We ran revPBE+D3(BJ) on ordered Mg₀.₁₂₅Cd₀.₃₇₅Zn₀.₅Se in P3m1, #156 and found that its hole effective mass (harmonic mean over directions) is 0.273 m0.
When InGaAl2O6 in R3 is calculated with LAK (remark: doubtful), the hole effective mass (harmonic mean over directions) is 1.803 m0.
We ran PBE+D3(BJ) on ordered In₀.₇₅Al₀.₂₅Se in P3m1, #156 and found that its hole effective mass (harmonic mean over directions) is 0.213 m0.
We ran RPBE on ordered Mg₀.₂₅Zn₀.₇₅Te in P4̄3m, #215 and found that its hole effective mass (harmonic mean over directions) is 0.239 m0 and its formation energy referenced to the F4̄3m phases of ZnTe and MgTe is 12.10 meV per atom.
We ran PBE+D3(BJ) on Sr2AlIn3S8 in Pm (remark: doubtful) and found that its hole effective mass (harmonic mean over directions) is 0.972 m0.
When GeSiN2O in Cm is calculated with LDA (remark: doubtful), the hole effective mass (harmonic mean over directions) is 2.774 m0.
We ran optB88-vdW on CdTaVO₆ in Cm, #8 (remark: doubtful) and found that its hole effective mass (harmonic mean over directions) is 1.389 m0.
We ran r²SCAN+D3(BJ) on ordered Hf₀.₅Ti₀.₅S₂ in C2/c, #15 and found that its hole effective mass (harmonic mean over directions) is 0.646 m0.